Simulation summary

At the rVV10 level, orthorhombic TiRuO4 (Cmmm, no. 65) shows a net magnetic moment μ of 0.23 μB per atom. At the DFT (PBEsol) level, a trigonal TaCo2Cu(11-20) slab (P3m1, no. 156) (slab thickness = 5.3 Å) shows a net magnetic moment μ of 0.61 μB per atom. According to r2SCAN meta-GGA, the (110) surface of Ru2FeSn (Fm-3m) (6.5 Å film) has a net magnetic moment μ of 1.10 μB per atom. According to HSE06 hybrid DFT, orthorhombic Nb2WVO8 (Cmm2, no. 35) (remark: not the ground state) has a net magnetic moment μ of 0.24 μB per atom. According to r2SCAN meta-GGA, a monoclinic MnWO4(001) slab (P2/c, no. 13) (slab thickness = 10.0 Å) has a net magnetic moment μ of 0.83 μB per atom. According to DFT (PBEsol), a tetragonal RbFe2As2(101) slab (I4/mmm, no. 139) (slab thickness = 3.6 Å) has a net magnetic moment μ of 0.87 μB per atom. At the HSEsol level, B1 HoN (remark: not the ground state) shows a net magnetic moment μ of 2.00 μB per atom. Experimentally, HoN (Fm-3m) has a saturation moment per atom of 4.6 μB (0 K). According to r2SCAN meta-GGA, cubic Ru2FeSi (Fm-3m, no. 225) has a net magnetic moment μ of 1.02 μB per atom. At the DFT (PBEsol) level, a (010)-cut slab of Fe2Co (approx. thickness: 8 Å, orientation: {110} (parent cubic basis)) shows a net magnetic moment μ of 2.32 μB per atom. At the r2SCAN meta-GGA level, hexagonal Zr6MnTe2 (P-62m, no. 189) shows a net magnetic moment μ of 0.28 μB per atom. According to DFT-LDA, a (001)-cut slab of NiCu6 (parent-cubic {311} orientation, thickness of about 8 Å, with replacement of the outermost copper by ruthenium) has a net magnetic moment μ of 0.05 μB per atom. According to r2SCAN meta-GGA, a (110)-cut slab of Co (approximately 8 Å thick, with Cu on the outermost Co sites) has a net magnetic moment μ of 1.19 μB per atom. According to DFT (PBEsol), an orthorhombic VNbSe4(100) slab (Cmmm, no. 65) (slab thickness = 8.7 Å) (remark: doubtful) has a net magnetic moment μ of 0.24 μB per atom. According to DFT-LDA, the (100) surface of TiBrCl (P4/nmm) (6.9 Å film) has a net magnetic moment μ of 0.67 μB per atom. At the DFT (PBE) level, a monoclinic CoPdNi2(010) slab (C2/m, no. 12) (slab thickness = 7.8 Å) shows a net magnetic moment μ of 0.93 μB per atom. According to DFT-LDA, a 2D sheet of trigonal NaTiWO4 (P3m1, no. 156) (2 monolayers) has a net magnetic moment μ of 0.09 μB per atom.